| formula | system | method | remark | minimum O(molecule)–C(inhibitor) distance [Å] | height of the precursor's Ru relative to the undisturbed layer's topmost non-H atom [Å] | total Bader charge of the adsorbed molecule [e] |
|---|---|---|---|---|---|---|
| amorphous SiO₂ surface with an OH density of 4.1 nm⁻² | dicarbonyl(cyclopentadienyl)(ethyl)ruthenium adsorbed on a full inhibitor layer of acetic acid (bound by AcOH + OH* → C2H3O2* + H2O; 3.4 per nm²), less one molecule per cell,, 1.45 nm² cell | r2SCAN+rVV10 | one patch of a glass that a learned potential made; the slab has a lower form | 2.86 | -0.1 | 0.00 |